Simulation summary

Calculations on a Ge DB (back bonds: 2 Ge, 1 O) + Cl near the Al2O3/Ge(001) interface (0.8 Å deep in Ge, interface 1, top Al2O3/Ge(001) interface) with r2SCAN (remark: one site in one model; the site was built around H, so may be tight; a lower structure may be missing; not checked against measurements) yield a passivation reaction energy (negative if exothermic) exchanging atoms with Cl2 molecules (Fermi level at mid-gap of Ge) of -1.85 eV and a passivation reaction energy (negative if exothermic) from HCl, releasing 1/2 H2 (Fermi level at mid-gap of Ge) of -0.89 eV.
With HSE06, we obtain for a Si dangling bond (backed by two Ge and one O) with added Cl near the interface of HfO2/SiO2 on Si0.75Ge0.25(001) strained to Si (Si0.75Ge0.25 side of interface 4, the lower (001) face of Si0.75Ge0.25 against SiO2, 0.4 Å in) (remark: one site in one model; the site was built around H, so may be tight; a lower structure may be missing; not checked against measurements) a passivation reaction energy (negative if exothermic) exchanging atoms with Cl2 molecules (Fermi level at mid-gap of Si0.75Ge0.25) of -3.05 eV and a passivation reaction energy (negative if exothermic) from HCl, releasing 1/2 H2 (Fermi level at mid-gap of Si0.75Ge0.25) of -2.07 eV.
With HISS, we obtain for an In dangling bond (backed by two As and one O) with added Cl near the interface of HfO2 on In-terminated InAs(001) (0.2 Å into the InAs from interface 1, the upper cation-terminated (001) face of InAs against HfO2) (remark: one site in one model; the site was built around H, so may be tight; a lower structure may be missing; the passivant also bonds to other atoms; not checked against measurements) a passivation reaction energy (negative if exothermic) exchanging atoms with Cl2 molecules (Fermi level at mid-gap of InAs) of -1.31 eV and a passivation reaction energy (negative if exothermic) from HCl, releasing 1/2 H2 (Fermi level at mid-gap of InAs) of -0.29 eV.
Calculations on Cl-decorated O vacancy near the interface of amorphous Al2O3 on amorphous InGaZnO4 (6.4 angstroms inside the InGaZnO4 (amorphous) from interface 1) with HISS (remark: one site in one model; the defect moves or rebonds away from this site; a lower structure may be missing; includes a wider rearrangement of the stack; not checked against measurements) yield a passivation reaction energy (negative if exothermic) exchanging atoms with Cl2 molecules (Fermi level at mid-gap of amorphous InGaZnO4) of 0.04 eV and a passivation reaction energy (negative if exothermic) from HCl, releasing 1/2 H2 (Fermi level at mid-gap of amorphous InGaZnO4) of 1.06 eV.